DFT results

a 3-layer stack of GaS in AbbA CaaC AccA stacking, sites lettered from the bottom, anions in capitals | rev-vdW-DF2 with spin-orbit coupling (remark: not checked against measurements) | VBM energy at 0.13 of the way from Γ to K, with the vacuum level above the slab set to zero: -5.994 eV | share of the VBM partial charge density in layer 1 from the bottom: 26 % | share of the VBM partial charge density in layer 2 from the bottom: 51 % | share of the VBM partial charge density in layer 3 from the bottom: 23 % | vacuum-aligned CBM at the Gamma point (top-side vacuum reference): -4.138 eV | CBM weight on layer 1 from the bottom: 29 %
dissociation step [Zn(C2H7O7P2)(H2O)4]⁺ = [Zn(C2H6O7P2)(H2O)4] + H⁺ (aqueous), ligand, in any protonation state: 1-hydroxyethane-1,1-diphosphonate | PBE0-D3(BJ)/SMD//B3LYP-D4 with 12 explicit outer waters (remark: the same calculation in ωB97M-V/SMD missed its lab check; the method's mean absolute error on like measurements is 2.2 log units) | ionisation constant pKa at 25 °C: 1.8
I adatom on a bare Cu(111) slab, adsorbate loading of 1.14 per nm² | r2SCAN+rVV10 (remark: this method missed its lab check) | adsorption energy E_ads (negative = exothermic): -3.07 eV | adsorption energy relative to ½ I2: -2.02 eV
non-crystalline HfO2 with 6.7 surface OH groups per square nanometer, reaction [C6H5S]* + Hf(NMe2)4 → NMe2* + [C6H5S]Hf(NMe2)3 (Hf(NMe2)4 = tetrakis(dimethylamido)hafnium) at a full inhibitor layer of benzenethiol (bound by PhSH + OH* → C6H5S* + H2O; 4.2 per nm²), less one molecule per cell,, 1.19 nm² surface unit cell, gas-phase pressure of 10 Pa | transition-state theory on ωB97M-V//r2SCAN+rVV10 (remark: not checked against measurements; from a constrained structure, not a true saddle; one patch of a glass that a learned potential made; the separated products may be too high; the true top may be higher; with estimated vibrations) | base-10 logarithm of the per-site net rate in s⁻¹ at 150 °C, assuming no competing reactions: 3.0 | base-10 logarithm of the per-site net rate in s⁻¹ at 250 °C, assuming no competing reactions: 1.8 | base-10 logarithm of the per-site net rate in s⁻¹ at 350 °C, assuming no competing reactions: 0.6